Relaxed structures from a DFT study of atomic O adsorbed on Mo(110) precovered with 6.8 O per nm²

They can include metastable forms and reference structures, such as a clean host or a free molecule. Learned potentials proposed many of the starting structures, and made any amorphous part.

A slab (Mo100O13), relaxed in rev-vdW-DF2 with the first 50 atoms held:
113
Lattice="13.6343 0 0 -4.5448 12.8545 0 0 0 20" pbc="T T F"
Mo 0 0 6
Mo 2.727 0 6
Mo 5.454 0 6
Mo 8.181 0 6
Mo 10.907 0 6
Mo -0.909 2.571 6
Mo 1.818 2.571 6
Mo 4.545 2.571 6
Mo 7.272 2.571 6
Mo 9.998 2.571 6
Mo -1.818 5.142 6
Mo 0.909 5.142 6
Mo 3.636 5.142 6
Mo 6.363 5.142 6
Mo 9.089 5.142 6
Mo -2.727 7.713 6
Mo 0 7.713 6
Mo 2.727 7.713 6
Mo 5.454 7.713 6
Mo 8.181 7.713 6
Mo -3.636 10.284 6
Mo -0.909 10.284 6
Mo 1.818 10.284 6
Mo 4.545 10.284 6
Mo 7.272 10.284 6
Mo 0.909 1.286 8.226
Mo 3.636 1.286 8.226
Mo 6.363 1.286 8.226
Mo 9.089 1.286 8.226
Mo 11.816 1.286 8.226
Mo 0 3.856 8.226
Mo 2.727 3.856 8.226
Mo 5.454 3.856 8.226
Mo 8.181 3.856 8.226
Mo 10.907 3.856 8.226
Mo -0.909 6.427 8.226
Mo 1.818 6.427 8.226
Mo 4.545 6.427 8.226
Mo 7.272 6.427 8.226
Mo 9.999 6.427 8.226
Mo -1.818 8.998 8.226
Mo 0.909 8.998 8.226
Mo 3.636 8.998 8.226
Mo 6.363 8.998 8.226
Mo 9.089 8.998 8.226
Mo -2.727 11.569 8.226
Mo 0 11.569 8.226
Mo 2.727 11.569 8.226
Mo 5.454 11.569 8.226
Mo 8.181 11.569 8.226
Mo 7.288 2.562 10.422
Mo 10.01 2.558 10.448
Mo 9.088 5.131 10.419
Mo 11.804 5.134 10.431
Mo -2.723 7.706 10.429
Mo -0.884 10.263 10.439
Mo 4.548 10.284 10.428
Mo 2.712 0.019 10.455
Mo 8.187 0.001 10.483
Mo 10.901 0.008 10.482
Mo 13.597 0.023 10.476
Mo 1.779 2.607 10.478
Mo 4.528 2.583 10.458
Mo 12.722 2.576 10.467
Mo 6.348 5.145 10.453
Mo 0.897 5.152 10.485
Mo 3.613 5.168 10.475
Mo 0.012 7.705 10.461
Mo 2.716 7.72 10.492
Mo 5.431 7.729 10.47
Mo 8.16 7.718 10.473
Mo 1.823 10.283 10.473
Mo 7.247 10.293 10.463
Mo 9.976 10.301 10.464
Mo 0.924 12.851 10.484
Mo 10.803 3.929 12.546
Mo 3.595 1.314 12.604
Mo 5.517 3.818 12.594
Mo 8.151 3.841 12.569
Mo 7.346 6.377 12.597
Mo 9.975 6.449 12.599
Mo -1.022 6.493 12.625
Mo 9.163 8.935 12.605
Mo 3.644 8.985 12.64
Mo -1.875 9.08 12.575
Mo -2.681 11.539 12.578
Mo 5.44 11.561 12.636
Mo 0.87 1.317 12.703
Mo 6.301 1.304 12.673
Mo 8.993 1.314 12.696
Mo 2.705 3.89 12.722
Mo -0.115 3.977 12.714
Mo 4.564 6.405 12.735
Mo 1.73 6.466 12.733
Mo 6.33 9.033 12.705
Mo 2.814 11.471 12.686
Mo -0.052 11.634 12.68
Mo 8.198 11.56 12.725
Mo 11.746 1.378 12.775
Mo 0.838 9.082 12.788
O 7.639 0.327 13.833
O 10.433 0.278 13.829
O 4.878 0.405 13.837
O 4.256 4.692 13.85
O 6.093 7.301 13.824
O 7.883 9.861 13.825
O -3.952 12.423 13.831
O 2.35 2.19 13.857
O -0.505 2.306 13.868
O 1.335 4.824 13.887
O 3.2 7.443 13.853
O 0.233 7.492 13.858
O 1.313 10.678 13.866
